We ran r²SCAN on HSE06 geometries on the Sc_Sn defect in rutile tin(IV) oxide (P4₂/mnm) (charge +1, spin 1, about C2v symmetry, nucleus: Sn with 6 O at 2.04 to 2.07 Å, 4.73 Å from the atom with the most spin, mean of 2 alike) (remark: the isotropic part lacks core polarization) and found that its a_iso(¹¹⁹Sn) is 9.62 MHz and its axial component b of the tin-119 hyperfine tensor (A∥ = A_iso + 2b) is 0.12 MHz.